Calculations on wurtzite Al0.67Sc0.33N with Ti on 6.25% of the cation sites and compensating vacancies on 2.08% of the cation sites (stress-free, one quasi-random Al28Sc16Ti3N48 cell, uniform polarization reversal through the layered hexagonal structure) with PBEsol (remark: the same calculation in r2SCAN+rVV10 missed its lab check; real films switch at far lower fields) yield an intrinsic coercive field from the path's steepest slope (forward) of 3.7 MV/cm and an intrinsic coercive field from the path's steepest slope (backward) of 2.9 MV/cm.
Calculations on lead-doped ZrO₂ in the polar Pca2_1 phase, Pb on 9.38% of cation sites with compensating V_O on 4.69% of O sites (zero pressure, single Zr₂₉Pb₃O₆₁ SQS realization, uniform (no nucleation or domain walls) switching via Pbcm with through-plane O displacement past the cations) with PBEsol (remark: the same calculation in r2SCAN+rVV10 missed its lab check; real films switch at far lower fields) yield an intrinsic coercive field from the path's steepest slope (forward) of 12.9 MV/cm and an intrinsic coercive field from the path's steepest slope (backward) of 14.2 MV/cm.
Calculations on polar orthorhombic (Pca21) HfO2 with Sr on 3.12% of the cation sites and compensating vacancies on 1.56% of the O sites ((001) film at -1% biaxial strain, one quasi-random Hf31SrO63 cell, uniform polarization reversal with the polar and spacer layers swapping roles) with r²SCAN+rVV10 (remark: this method missed its lab check; real films switch at far lower fields) yield an intrinsic coercive field from the path's steepest slope (forward) of 16.1 MV/cm and an intrinsic coercive field from the path's steepest slope (backward) of 14.7 MV/cm.
With PBEsol, we obtain for polar orthorhombic (Pca21) HfO2 with Ta on 6.25% of the cation sites and N on 3.12% of the anion sites (stress-free, one quasi-random Hf30Ta2O62N2 cell, uniform polarization reversal with oxygen crossing the cation planes, through Pbcm) (remark: the same calculation in r2SCAN+rVV10 missed its lab check; real films switch at far lower fields) an intrinsic coercive field from the path's steepest slope (forward) of 18.2 MV/cm and an intrinsic coercive field from the path's steepest slope (backward) of 18.2 MV/cm.
Calculations on polar orthorhombic (Pca21) HfO2 with Ti on 9.38% of the cation sites (stress-free, one quasi-random Hf29Ti3O64 cell, uniform polarization reversal with the polar and spacer layers swapping roles) with r²SCAN+rVV10 (remark: this method missed its lab check; real films switch at far lower fields) yield an intrinsic coercive field from the path's steepest slope (forward) of 11.6 MV/cm and an intrinsic coercive field from the path's steepest slope (backward) of 11.8 MV/cm.
With LDA, we obtain for Lu-substituted wurtzite AlN (16.7% cation-site substitution) ((0001)-oriented film at 0% epitaxial strain, biaxial, one Al₄₀Lu₈N₄₈ special quasirandom structure, uniform switching through the hexagonal layered (h-BN-type) phase) (remark: the same calculation in r2SCAN+rVV10 missed its lab check; real films switch at far lower fields) an intrinsic coercive field from the path's steepest slope (forward) of 30.5 MV/cm and an intrinsic coercive field from the path's steepest slope (backward) of 30.3 MV/cm.
Calculations on polar orthorhombic (Pca21) ZrO2 with Ni on 9.38% of the cation sites and compensating vacancies on 4.69% of the O sites (stress-free, one quasi-random Zr29Ni3O61 cell, uniform polarization reversal through the tetragonal structure) with r²SCAN (remark: the same calculation in r2SCAN+rVV10 missed its lab check; probably an upper bound; real films switch at far lower fields) yield an intrinsic coercive field from the path's steepest slope (forward) of 5.7 MV/cm and an intrinsic coercive field from the path's steepest slope (backward) of 4.2 MV/cm.
Calculations on polar orthorhombic (Pca21) Hf0.5Zr0.5O2 with Al on 6.25% of the cation sites, Ge on 3.12% of the cation sites and compensating vacancies on 1.56% of the O sites (stress-free, one quasi-random Zr15Hf14Al2GeO63 cell, uniform polarization reversal through the tetragonal structure) with PBEsol (remark: the same calculation in r2SCAN+rVV10 missed its lab check; the tetragonal structure is distorted; real films switch at far lower fields) yield an intrinsic coercive field from the path's steepest slope (forward) of 11.3 MV/cm and an intrinsic coercive field from the path's steepest slope (backward) of 6.0 MV/cm.
With r²SCAN+rVV10, we obtain for polar orthorhombic (Pca21) HfO2 with La on 3.12% of the cation sites and Nb on 3.12% of the cation sites (stress-free, one quasi-random Hf30LaNbO64 cell, uniform polarization reversal through the tetragonal structure) (remark: this method missed its lab check; real films switch at far lower fields) an intrinsic coercive field from the path's steepest slope (forward) of 17.1 MV/cm and an intrinsic coercive field from the path's steepest slope (backward) of 16.4 MV/cm.
Calculations on polar o-phase ZrO₂:Ce (12.5% of cations) with the Ce atoms clustered on neighbouring sites (mechanically free Zr₂₈Ce₄O₆₄ cell, single-domain switching, spacer layers turning polar and polar layers nonpolar) with LDA (remark: the same calculation in r2SCAN+rVV10 missed its lab check; real films switch at far lower fields) yield an intrinsic coercive field from the path's steepest slope (forward) of 5.7 MV/cm and an intrinsic coercive field from the path's steepest slope (backward) of 6.6 MV/cm.
With LDA, we obtain for Pca2₁ Hf₀.₅Zr₀.₅O₂ (biaxially strained (-2%) (111) film, single Hf₁₆Zr₁₆O₆₄ SQS, coherent polarization reversal by exchange of the polar and nonpolar spacer layers) (remark: the same calculation in r2SCAN+rVV10 missed its lab check; real films switch at far lower fields) an intrinsic coercive field from the path's steepest slope (forward) of 12.1 MV/cm and an intrinsic coercive field from the path's steepest slope (backward) of 11.7 MV/cm.
Calculations on scandium-doped ZrO₂ in the polar Pca2_1 phase, Sc on 12.5% of cation sites with compensating V_O on 3.12% of O sites (0 GPa, one Zr₂₈Sc₄O₆₂ quasirandom supercell, spatially uniform +P to −P switching, tetragonal pathway) with r²SCAN (remark: the same calculation in r2SCAN+rVV10 missed its lab check; the polar phase is strongly distorted; real films switch at far lower fields) yield an intrinsic coercive field from the path's steepest slope (forward) of 5.0 MV/cm and an intrinsic coercive field from the path's steepest slope (backward) of 3.9 MV/cm.
Calculations on Pca21-phase ZrO₂ with yttrium on 6.25% of its cation sites, 1.56% of its O sites vacant to compensate and a further 3.12% vacant without compensation (0 GPa, one Zr₃₀Y₂O₆₁ quasirandom supercell, spatially uniform +P to −P switching, tetragonal pathway) with LDA (remark: the same calculation in r2SCAN+rVV10 missed its lab check; real films switch at far lower fields) yield an intrinsic coercive field from the path's steepest slope (forward) of 12.7 MV/cm and an intrinsic coercive field from the path's steepest slope (backward) of 8.2 MV/cm.
Calculations on lanthanum-doped Hf₀.₅Zr₀.₅O₂ in the polar Pca2_1 phase, La on 6.25% of cation sites with compensating V_O on 1.56% of O sites ((001)-oriented film at -2% epitaxial strain, biaxial, one Hf₁₅Zr₁₅La₂O₆₃ special quasirandom structure, uniform switching through the Pbcm phase, oxygen ions passing through the cation planes) with PBEsol (remark: the same calculation in r2SCAN+rVV10 missed its lab check; real films switch at far lower fields) yield an intrinsic coercive field from the path's steepest slope (forward) of 17.4 MV/cm and an intrinsic coercive field from the path's steepest slope (backward) of 16.3 MV/cm.
With PBEsol, we obtain for wurtzite Al0.83Sc0.17N with Y on 16.7% of the cation sites (stress-free, one quasi-random Al32Sc8Y8N48 cell, uniform polarization reversal through the layered hexagonal structure) (remark: the same calculation in r2SCAN+rVV10 missed its lab check; real films switch at far lower fields) an intrinsic coercive field from the path's steepest slope (forward) of 14.1 MV/cm and an intrinsic coercive field from the path's steepest slope (backward) of 16.2 MV/cm.
With PBEsol, we obtain for magnesium-doped HfO₂ in the polar Pca2_1 phase, Mg on 3.12% of cation sites with compensating V_O on 1.56% of O sites ((001) thin film, in-plane biaxial strain +1%, one Hf₃₁MgO₆₃ quasirandom supercell, homogeneous ferroelectric switching with the path passing through the tetragonal polymorph) (remark: the same calculation in r2SCAN+rVV10 missed its lab check; the tetragonal structure is distorted; real films switch at far lower fields) an intrinsic coercive field from the path's steepest slope (forward) of 17.1 MV/cm and an intrinsic coercive field from the path's steepest slope (backward) of 13.5 MV/cm.
Calculations on polar orthorhombic (Pca21) ZrO2 with Ti on 6.25% of the cation sites ((001) film at +1% biaxial strain, one quasi-random Zr30Ti2O64 cell, uniform polarization reversal with the polar and spacer layers swapping roles) with r²SCAN+rVV10 (remark: this method missed its lab check; the path passes a structure below both polar states; real films switch at far lower fields) yield an intrinsic coercive field from the path's steepest slope (forward) of 22.6 MV/cm and an intrinsic coercive field from the path's steepest slope (backward) of 18.1 MV/cm.
Calculations on polar orthorhombic (Pca21) ZrO2 with Y on 6.25% of the cation sites and Ta on 6.25% of the cation sites (stress-free, one quasi-random Zr28Y2Ta2O64 cell, uniform polarization reversal with oxygen crossing the cation planes, through Pbcm) with r²SCAN (remark: the same calculation in r2SCAN+rVV10 missed its lab check; real films switch at far lower fields) yield an intrinsic coercive field from the path's steepest slope (forward) of 14.7 MV/cm and an intrinsic coercive field from the path's steepest slope (backward) of 14.8 MV/cm.
With LDA, we obtain for Pca2₁ HfO₂ (coherent (nucleation-free) switching through Pbcm, oxygen shifting across the cation planes, (101) film, -2% biaxial strain) (remark: the same calculation in r2SCAN+rVV10 missed its lab check; real films switch at far lower fields) an intrinsic coercive field from the path's steepest slope (forward) of 16.2 MV/cm and an intrinsic coercive field from the path's steepest slope (backward) of 16.4 MV/cm.
Calculations on polar orthorhombic (Pca21) ZrO2 with Al on 6.25% of the cation sites, compensating vacancies on 1.56% of the O sites and uncompensated vacancies on 1.56% of the O sites (stress-free, one quasi-random Zr30Al2O62 cell, uniform polarization reversal through the tetragonal structure) with r²SCAN (remark: the same calculation in r2SCAN+rVV10 missed its lab check; real films switch at far lower fields) yield an intrinsic coercive field from the path's steepest slope (forward) of 9.4 MV/cm and an intrinsic coercive field from the path's steepest slope (backward) of 3.1 MV/cm.
Calculations on La-substituted wurtzite GaN (8.33% cation-site substitution) ((0001)-oriented film at -1% epitaxial strain, biaxial, one Ga₄₄La₄N₄₈ special quasirandom structure, uniform switching through the hexagonal layered (h-BN-type) phase) with LDA (remark: the same calculation in r2SCAN+rVV10 missed its lab check; real films switch at far lower fields) yield an intrinsic coercive field from the path's steepest slope (forward) of 47.0 MV/cm and an intrinsic coercive field from the path's steepest slope (backward) of 45.2 MV/cm.
With LDA, we obtain for Pca2_1 ZrO₂:Sn with 6.25% Sn on the cation sublattice and 1.56% uncompensated O vacancies on the O sublattice (0 GPa, one Zr₃₀Sn₂O₆₃ quasirandom supercell, spatially uniform +P to −P switching, tetragonal pathway) (remark: the same calculation in r2SCAN+rVV10 missed its lab check; real films switch at far lower fields) an intrinsic coercive field from the path's steepest slope (forward) of 8.1 MV/cm and an intrinsic coercive field from the path's steepest slope (backward) of 6.0 MV/cm.
With PBEsol, we obtain for wurtzite Al0.67Sc0.33N with Ga on 8.33% of the cation sites ((0001) film at +2% biaxial strain, one quasi-random Al28Sc16Ga4N48 cell, uniform polarization reversal through the layered hexagonal structure) (remark: the same calculation in r2SCAN+rVV10 missed its lab check; real films switch at far lower fields) an intrinsic coercive field from the path's steepest slope (forward) of 11.6 MV/cm and an intrinsic coercive field from the path's steepest slope (backward) of 11.6 MV/cm.
With LDA, we obtain for bismuth-doped ZrO₂ in the polar Pca2_1 phase, Bi on 6.25% of cation sites with compensating V_O on 1.56% of O sites (fully relaxed at zero stress, one Zr₃₀Bi₂O₆₃ special quasirandom structure, uniform switching path that exchanges the polar and spacer layers) (remark: the same calculation in r2SCAN+rVV10 missed its lab check; real films switch at far lower fields) an intrinsic coercive field from the path's steepest slope (forward) of 9.3 MV/cm and an intrinsic coercive field from the path's steepest slope (backward) of 4.8 MV/cm.